DFT results

| Formula | Symmetry | Theory | Result |
|---|---|---|---|
| AuInO2 | R-3m | r2SCAN | me* (∥ ab) 0.42 m₀; electron effective mass along the c axis 0.40 m₀ |
| Ca5V3O13 | P63/m | r2SCAN | electron effective mass along the c axis 4.2 m₀ |
| C3H3IO2 | Cmce | r2SCAN+rVV10 | electron effective mass along b 1.5 m₀; electron effective mass along the c axis 1.7 m₀; electron effective mass along [100] 3.0 m₀ |
| Rb2MgBrCl3 | Immm | r2SCAN+rVV10 | electron effective mass along b 0.38 m₀; electron effective mass along [100] 0.40 m₀; electron effective mass along the c axis 0.44 m₀ |
| Na3Mn2PuO6 | C2/m | r2SCAN+U | electron effective mass along b 23 m₀; electron effective mass along [100] 48 m₀ |
| Li2AgPaSe4 | P2/m | r2SCAN | electron effective mass along b 5.0 m₀; conduction-band effective mass along the [101] axis 8.6 m₀ |
| K2NaMoO4 | I-4 | r2SCAN+U | me* (∥ ab) 4.6 m₀; electron effective mass along the c axis 7.1 m₀ |
| Ba2HgO2Br2 | C2/m | r2SCAN+rVV10 | CB effective mass me* at 10° from the a* direction 0.56 m₀; electron m* at 10° relative to the c axis 0.57 m₀; electron effective mass along b 0.59 m₀ |
| LiBiGe3Te5 | R3m | r2SCAN+rVV10 | me* (∥ ab) 0.29 m₀; electron effective mass along the c axis 1.5 m₀ |
| C8H13Cl2N5O4Zn | P-1 | r2SCAN+rVV10 | effective mass of electrons at an angle of 10° to the crystallographic a axis 11 m₀; me* at 7° from b 32 m₀ |
| Cu2HgSiTeS3 | Cm | r2SCAN | effective mass of electrons at an angle of 4° to the crystallographic a axis 0.16 m₀; electron effective mass along b 0.21 m₀; electron effective mass in a direction tilted 4 degrees from the perpendicular to the ab plane 0.27 m₀ |
| C2H8NO3P | P2_12_12_1 | r2SCAN+rVV10 | electron effective mass along [100] 0.90 m₀; electron effective mass along the c axis 1.2 m₀; electron effective mass along b 1.3 m₀ |